DFT results

An ordered monolayer of the carboxylic acid C13H10O2 (R-COOH → RCOO* + ½ H2, R = biphenyl-4-yl) on bare Cu(111) (3.64 molecules per nm², 1 per cell) was studied in rev-vdW-DF2 (remark: this kind of calculation missed its lab check; such tilts were far too large), where its θ<sub>tilt</sub> of the chains (vs surface normal) equals 36 deg.